Simulation summary

delta′-LiAl3 (Pm-3m) was studied in PET-OMAD-S (machine-learned potential), where its longitudinal sound velocity vl (polycrystalline) equals 7.115 km s⁻¹, its aggregate shear-wave velocity VS equals 4.285 km s⁻¹ and its Debye temperature (elastic) equals 560.0 K.

CdCuSi (P63/mmc) was studied in r2SCAN, where its calculated band gap equals 0.00 eV.

Within PBE, SiC (P3m1) (at 5 GPa) is found to have an electron band mass of 0.35 m_0. In experiments on SiC (phase not stated) at ambient pressure, the electron mass is 0.6 m_e.

Within vdW-DF2, TiNbCu2 (Pmmm) is found to have an average volume per atom of 15.7 Å^3/atom.